DFT results

tetragonal Rh2SrSiAs in I4mm, (100) facet, d_slab = 4.1 Å; MS-B86bl (remark: doubtful: it includes the strain energy of another functional's geometry); surface formation energy: 1.25 J m-2
orthorhombic Au6La5Sr in Cmmm, (100) facet, d_slab = 7.9 Å; DFT-r2SCAN; surface formation energy: 0.77 J m-2